Hf substituting for Zr at the 180° domain wall on (100) in ferroelectric orthorhombic (Pca2_1) Hf0.5Zr0.5O2, with the tetragonal pattern kept and the polar layers in register, cations ordered in planes that alternate along c, charge 0, defect at (0.5, 0, 0.5) of the non-polar parent's cell, one defect per 51 Å² of wall
functional: r²SCAN+rVV10
remark: not checked against measurements; the fixed cell favours places midway through a step
E_bind (defect–wall, positive when attractive): 0.003 eV

Zr substituting for Hf at the 180° domain wall on (100) in ferroelectric orthorhombic (Pca2_1) HfO2, with the tetragonal pattern kept and the polar layers in register, charge 0, defect at (0.5, 0, 0.5) of the non-polar parent's cell, one defect per 51 Å² of wall
functional: PBEsol on r²SCAN+rVV10 geometries
remark: not checked against measurements; the fixed cell favours places midway through a step
E_bind (defect–wall, positive when attractive): 0.003 eV

N vacancy at the 180° domain wall on (10-10) in wurtzite AlN, the zigzag inversion boundary IDB*, charge +3, one defect per 93 Å² of wall
functional: PBEsol on r²SCAN+rVV10 geometries
remark: not checked against measurements; uncorrected for its images' field, which can attract the wall
E_bind (defect–wall, positive when attractive): 0.522 eV
defect energy offset between the two domains, magnitude: 0.000 eV

GaN (wurtzite, V_Ga + O_N pair at the 180° DW, wall plane (21-30)), an IDB* with a kink every 2½ cells, whose step moves those kinks, charge -2, defect at (0.333, 0.667, 0) and (-0.333, 0.333, 0) of the non-polar parent's cell, one defect per 87 Å² of wall
functional: LDA on r²SCAN+rVV10 geometries
remark: not checked against measurements; uncorrected for its images' field, which can attract the wall
E_bind (defect–wall, positive when attractive): 0.612 eV
defect energy offset between the two domains, magnitude: 0.000 eV

Y_Hf–V_O pair at the 180° (010) DW in polar o-phase Hf0.5Zr0.5O2 (Pca2_1), with the tetragonal pattern kept and the polar layers in register, cations ordered in planes that alternate along c, charge +1, defect at (0, 0, 0) and (-0.25, -0.25, 0.25) of the non-polar parent's cell, 3-fold O site, one defect per 53 Å² of wall
functional: PBEsol on r²SCAN+rVV10 geometries
remark: not checked against measurements; the wall slides freely from some places; uncorrected for its images' field, which can attract the wall
E_bind (defect–wall, positive when attractive): 1.127 eV

Sc in place of Al at the 180° domain wall on (21-30) in wurtzite AlN, an IDB* with a kink every 2½ cells, whose step moves those kinks, at +4% biaxial strain across the polar axis, charge 0, one defect per 83 Å² of wall
functional: PBEsol on r²SCAN+rVV10 geometries
remark: not checked against measurements
E_bind (defect–wall, positive when attractive): 0.154 eV
defect energy offset between the two domains, magnitude: 0.000 eV

Ta_Ti at the 90° head-to-tail (101) DW in tetragonal PbTiO3, charge +1, defect at (0.5, 0.5, 0.5) of the non-polar parent's cell, one defect per 89 Å² of wall
functional: r²SCAN on r²SCAN+rVV10 geometries
remark: not checked against measurements; the periodic cell distorts the wall's potential step; uncorrected for its images' field, which can attract the wall
E_bind (defect–wall, positive when attractive): 0.089 eV
defect energy offset between the two domains, magnitude: 0.002 eV

Y in place of Zr paired with a vacancy of O at the 180° domain wall on (100) in polar orthorhombic (Pca21) ZrO2, with the tetragonal pattern reversed and the polar layers in register, charge +1, defect at (0, 0, 0) and (0.25, -0.25, 0.25) of the non-polar parent's cell, 3-fold O site, one defect per 51 Å² of wall
functional: r²SCAN+rVV10
remark: not checked against measurements; the defect changes its form as the wall passes; a layer can be half reversed, so the wall's places are only nominal; the wall slides freely from some places; the wall is held partway through a step, so it depends on the defects' spacing; uncorrected for its images' field, which can attract the wall
E_bind (defect–wall, positive when attractive): 1.254 eV

Sc substituting for Hf at the 180° domain wall on (100) in ferroelectric orthorhombic (Pca2_1) Hf0.5Zr0.5O2, with the tetragonal pattern reversed and the polar layers in register, cations ordered in planes that alternate along c, charge -1, defect at (0, 0, 0) of the non-polar parent's cell, one defect per 51 Å² of wall
functional: PBEsol on r²SCAN+rVV10 geometries
remark: not checked against measurements; uncorrected for its images' field, which can attract the wall
E_bind (defect–wall, positive when attractive): 0.066 eV
defect energy offset between the two domains, magnitude: 0.005 eV

vacancy of O at the 180° domain wall on (11-20) in R3c LiNbO3, the Y wall, charge +2, defect at (0.625, 0.875, 0.25) of the non-polar parent's rhombohedral cell, one defect per 82 Å² of wall
functional: PBEsol on r²SCAN+rVV10 geometries
remark: not checked against measurements; uncorrected for its images' field, which can attract the wall
E_bind (defect–wall, positive when attractive): 0.147 eV
defect energy offset between the two domains, magnitude: 0.023 eV

O vacancy at the 180° domain wall on (010) in polar orthorhombic (Pca2₁) HfO2, with the tetragonal pattern kept and the polar layers in register, charge +2, defect at (0.25, 0.75, 0.25) of the non-polar parent's cell, 3-fold O site, one defect per 53 Å² of wall
functional: HSE06 on r²SCAN+rVV10 geometries
remark: not checked against measurements; the wall slides freely from some places; the wall is held partway through a step, so it depends on the defects' spacing; uncorrected for its images' field, which can attract the wall
E_bind (defect–wall, positive when attractive): 0.516 eV

H substituting for O at the 180° domain wall on (010) in ferroelectric orthorhombic (Pca2_1) HfO2, with the tetragonal pattern reversed and the polar layers in register, which is locally Pbca, charge +1, defect at (0.25, 0.75, 0.25) of the non-polar parent's cell, 3-fold O site, one defect per 53 Å² of wall
functional: r²SCAN on r²SCAN+rVV10 geometries
remark: not checked against measurements; uncorrected for its images' field, which can attract the wall
E_bind (defect–wall, positive when attractive): 0.001 eV
defect energy offset between the two domains, magnitude: 0.001 eV

gadolinium substituting for aluminum at the 180-degree domain wall on (21-30) in wurtzite AlN, an IDB* with a kink every 2½ cells, whose step moves those kinks, charge 0, one defect per 82 Å² of wall
functional: LDA on r²SCAN+rVV10 geometries
remark: not checked against measurements; a deeper place may be missing
E_bind (defect–wall, positive when attractive): 0.046 eV

Y substituting for Hf at the 180° domain wall on (100) in ferroelectric orthorhombic (Pca2_1) HfO2, with the tetragonal pattern kept and the polar layers in register, charge -1, defect at (0.5, 0, 0.5) of the non-polar parent's cell, one defect per 51 Å² of wall
functional: r²SCAN on r²SCAN+rVV10 geometries
remark: not checked against measurements; the fixed cell favours places midway through a step; uncorrected for its images' field, which can attract the wall
E_bind (defect–wall, positive when attractive): 0.039 eV

titanium substituting for aluminum at the 180-degree domain wall on (11-20) in wurtzite AlN, the armchair inversion boundary, charge +1, one defect per 107 Å² of wall
functional: r²SCAN+rVV10
remark: not checked against measurements; uncorrected for its images' field, which can attract the wall
E_bind (defect–wall, positive when attractive): 0.076 eV
defect energy offset between the two domains, magnitude: 0.000 eV

hafnium substituting for aluminum at the 180-degree domain wall on (11-20) in wurtzite AlN, the armchair inversion boundary, charge +1, one defect per 107 Å² of wall
functional: LDA on r²SCAN+rVV10 geometries
remark: not checked against measurements; uncorrected for its images' field, which can attract the wall
E_bind (defect–wall, positive when attractive): 0.036 eV
defect energy offset between the two domains, magnitude: 0.000 eV

Mg in place of Al paired with O in place of N at the 180° domain wall on (10-10) in wurtzite AlN, the zigzag inversion boundary IDB*, charge 0, defect at (0.333, 0.667, 0) and (0.333, 0.667, -0.5) of the non-polar parent's cell, one defect per 93 Å² of wall
functional: r²SCAN+rVV10
remark: not checked against measurements
E_bind (defect–wall, positive when attractive): -0.029 eV
defect energy offset between the two domains, magnitude: 0.510 eV